[r2SCAN] In7GeIrO8 [#216]: bulk modulus = 134 GPa
[DD-RSH-CAM with spin-orbit coupling] M'-type LuTaO4: computed excess of the least direct gap over the band gap by DD-RSH-CAM = 0.32 eV
[r2SCAN+rVV10] Cd3TeS2 [Cc], (101) surface: surface energy = 0.48 J/m2
[r2SCAN+rVV10] CsSmSiS4 [#19]: density = 3.87 g/cm³, energy above competing phases = -53 meV/atom; vs experiment: CsSmSiS4 (orthorhombic): density = 3.814 g/cm³ (single crystal, X-ray density)
[r2SCAN, against HSE06's band edges] gamma-Y2Si2O7, Li at an interstitial site: defect's donor level, below the conduction-band bottom = 0.71 eV, defect's deepest level, from the nearer band edge = 0.71 eV
[r2SCAN+D4] HfMo7S16 [#8]: bulk modulus = 55 GPa
[r2SCAN] SrMg6In2 (102) [#123]: surface energy = 0.72 J/m2
[derived from HSE06, and from the study of doping limits (r2SCAN+rVV10, against HSE06's band edges)] Nd2PdTe3 [Pnma]: span between the two doping limits = 1.83 eV